## Sc2ZrIr9 (P4/mmm), neutral Ir-on-Sc antisite, 24-atom cell
DFT-r2SCAN results
average nearest-neighbor outward relaxation at the defect site: -0.046 Å
maximum atomic displacement in the host lattice: 0.075 Å

## Ge2Si3C2 (Cm), neutral C vacancy (site 2 of 4), 42-atom cell
DFT-r2SCAN results
average nearest-neighbor outward relaxation at the defect site: -0.272 Å
maximum atomic displacement in the host lattice: 1.362 Å

## PtNi4CuAl6 (P4mm), neutral Ni vacancy (site 1 of 4), 24-atom cell
DFT-r2SCAN results
average nearest-neighbor outward relaxation at the defect site: -0.015 Å
maximum atomic displacement in the host lattice: 0.034 Å

## Tl3AsSe3 (R3m, No. 160), neutral As vacancy (V_As), 28-atom supercell
DFT-r2SCAN results
average nearest-neighbor outward relaxation at the defect site: -0.233 Å
maximum atomic displacement in the host lattice: 0.958 Å

## GaIn7As5Sb3 (R3m, No. 160), neutral As vacancy (V_As) (site 3 of 5), 48-atom supercell
DFT-r2SCAN results
average nearest-neighbor outward relaxation at the defect site: -0.347 Å
maximum atomic displacement in the host lattice: 0.644 Å

## TiHf3Ba4O12 (Amm2, No. 38), neutral O vacancy (V_O) (site 1 of 5), 40-atom supercell
DFT-PBEsol results
average nearest-neighbor outward relaxation at the defect site: 0.055 Å
maximum atomic displacement in the host lattice: 0.059 Å

## Pb7S3SeTe3 (Cm, No. 8), neutral Te vacancy (V_Te) (site 1 of 3), 42-atom supercell
DFT-r2SCAN results
average nearest-neighbor outward relaxation at the defect site: -0.169 Å
maximum atomic displacement in the host lattice: 0.376 Å

## Sn2Mn2Ba (I4/mmm, No. 139), neutral Sn vacancy (V_Sn), 25-atom supercell
DFT-PBEsol results
average nearest-neighbor outward relaxation at the defect site: -0.757 Å
maximum atomic displacement in the host lattice: 1.196 Å

## PtRh2Y (C2/m, No. 12), neutral Pt vacancy (V_Pt) (site 2 of 2), 36-atom supercell
DFT-r2SCAN results
average nearest-neighbor outward relaxation at the defect site: -0.023 Å
maximum atomic displacement in the host lattice: 0.074 Å

## GaCuSrN (P4/nmm, No. 129), neutral Sr vacancy (V_Sr), 32-atom supercell
DFT-r2SCAN results
average nearest-neighbor outward relaxation at the defect site: 0.182 Å
maximum atomic displacement in the host lattice: 0.438 Å

## Mo3W (Pm-3n, No. 223), neutral W on the Mo site (W_Mo), 32-atom supercell
DFT-r2SCAN results
average nearest-neighbor outward relaxation at the defect site: 0.000 Å
maximum atomic displacement in the host lattice: 0.015 Å

## MnNiF6 (R-3), neutral Ni vacancy, 32-atom cell
DFT-r2SCAN results
average nearest-neighbor outward relaxation at the defect site: 0.083 Å
maximum atomic displacement in the host lattice: 0.091 Å

## Cr2ZnTe4 (Fd-3m, No. 227), neutral Zn vacancy (V_Zn), 28-atom supercell
DFT-r2SCAN results
average nearest-neighbor outward relaxation at the defect site: -0.030 Å
maximum atomic displacement in the host lattice: 0.055 Å

## Zn3HgS4 (Pm, No. 6), neutral S on the Hg site (S_Hg) (site 2 of 2), 32-atom supercell
DFT-r2SCAN results
average nearest-neighbor outward relaxation at the defect site: -0.015 Å
maximum atomic displacement in the host lattice: 0.244 Å

## Rh4TiCa2As3 (P-4m2, No. 115), neutral Rh on the As site (Rh_As) (5-fold site), 30-atom supercell
DFT-r2SCAN results
average nearest-neighbor outward relaxation at the defect site: 0.037 Å
maximum atomic displacement in the host lattice: 0.354 Å

## FeAg2ZnO4 (P2/m), neutral Fe-on-Ag antisite (site 2 of 2), 32-atom cell
DFT-r2SCAN results
average nearest-neighbor outward relaxation at the defect site: -0.234 Å
maximum atomic displacement in the host lattice: 0.238 Å